Simulation summary

HSE06 on r²SCAN geometries gives an In atom (bonded to 5 O and 1 H; to 6 O without the defect; 2.29 Å from the defect) at an O vacancy holding one H (charge -1; as H on metal; the missing O was bonded to 2 In and 2 Zn; nearest metals Zn at 1.8 Å, In at 2.1 Å, Zn at 2.1 Å, In at 2.4 Å and Ga at 3.3 Å) in amorphous InGaZnO4 (cooled at 270 K/ps) (remark: such values missed their lab check, which had only other elements; a learned potential made the glass; it may ionize in a larger cell; metals trap two of the electrons, and in HSE06 such forms are almost never as stable as charge +1) a quadrupole coupling C_Q of ¹¹⁵In of 298 MHz.